DFT results

Sn at the Mg position in B3 magnesium selenide (sublattice concentration 1/27) was studied in HSE06 hybrid DFT, where its energy of substitution equals 3.06 eV.

the Y8C4Bi (110) surface in C2/m (t_film = 3.5 Å) was studied in r2SCAN meta-GGA, where its calculated bandgap equals 0.00 eV.

The (110) surface of Pt3Ag5 in P4/mmm (4.0 Å film) was studied in DFT (PBEsol), where its E_vac − EF equals 5.09 eV.

The (100) surface of WAl in P4/nmm (13.0 Å film) was studied in DFT (PBEsol), where its E_vac − EF equals 4.28 eV.

Y3SbO6 in R-3 was studied in TM, where its me* equals 2.31 m0.

Within DFT (PBEsol), a (010) film of LaIrAl (about 8 Å thick (on the ordered crystal's own axes)) is found to have an E_vac − EF of 3.16 eV.

Within DFT (PBEsol), Na at the Ba position in rhombohedral barium bismuth oxide (sublattice concentration 1/6) is found to have an average DOS within approximately ±0.4 eV of the Fermi level of 0.121 states/eV per atom.

A (10-10)-oriented film of MgCd2S3 (≈10-Å-thick layer, film plane {211} in the underlying cubic frame) was studied in HSE06 hybrid DFT, where its conduction band minimum below the vacuum level equals 4.15 eV.

The (100) surface of Cd2Hg2ZnS5 in I-4m2 (8.1 Å film) was studied in r2SCAN meta-GGA, where its specific surface energy equals 0.37 J m-2.

Zr5Fe4Rh in P4/mmm was studied in HSE06 hybrid DFT, where its magnetic moment per atom equals 0.34 Bohr magnetons per atom.

the Mg2BN2Br (010) surface in C2/c (t_film = 9.9 Å) was studied in LAK, where its E_vac − E_VBM equals 5.44 eV.

Be2SnGeP4 in I-4 was studied in r2SCAN meta-GGA, where its average volume per atom equals 18.7 Å³/atom.

A (110) film of K2NaZnF6 (about 9 Å thick, with Cl for the outermost F) was studied in PBEsol+D3(BJ), where its calculated bandgap equals 0.00 eV.

Within r²SCAN+rVV10, Ge at the O position (site 2 of 2) in ramsdellite titania in Pnma (sublattice concentration 1/16) is found to have a net spin magnetic moment per cell of 2 Bohr magnetons and a maximum atom-resolved spin moment of 0.403 Bohr magnetons.

Al7RhNi6Ag2 in I-42m was studied in r2SCAN meta-GGA, where its calculated bandgap equals 0.00 eV.

Sc substituting for Zn in LiNbO3-type ZnTiO3 in R3c (1 in 8) was studied in DFT-LDA (remark: doubtful: it includes the strain energy of another functional's geometry), where its energy of substitution equals -4.28 eV.

F at the O position in a sheet of nickel(IV) oxide (sublattice concentration 1/24) was studied in DFT (PBEsol) (remark: doubtful: differences from other cells or methods may come from unequal k-meshes, smearings or other settings), where its maximum atom-resolved spin moment equals 0.220 Bohr magnetons.

CaRuB in P4/nmm was studied in DFT (PBEsol) (remark: doubtful), where its bulk modulus K equals 38 GPa.

Within DFT (PBEsol), Mg substituting for Sn (site 1 of 3) in Sn3Si11C2 in P3m1 (1 in 9) is found to have an average DOS within approximately ±0.4 eV of the Fermi level of 0.143 states/eV per atom.

Within DFT (PBEsol), a neutral Pb vacancy (site 3 of 3) in MgPb3S4 in C2/m (48-atom cell, from the pure elements) is found to have a formation energy E_f of 2.04 eV.

CoNi2 in I41/amd was studied in DFT (PBEsol), where its average volume per atom equals 10.4 Å³/atom.

Within MACE-MPA-0 (machine-learned potential), the PtNi2 (100) surface in C2/m (t_film = 11.6 Å) is found to have a specific surface energy of 2.28 J m-2.

Within r2SCAN meta-GGA, Ag at the Au position (5-fold site) in Ba2Au3Zn4Ge in P-4m2 (16.7% Ag doping) is found to have an average DOS within approximately ±0.4 eV of the Fermi level of 0.430 states/eV per atom.

Within SevenNet-l3i5 (machine-learned potential), a neutral native O interstitial in La6ZrO12 in R-3 (relative to the pure elements, supercell of 38 atoms) is found to have a formation energy E_f of 0.38 eV.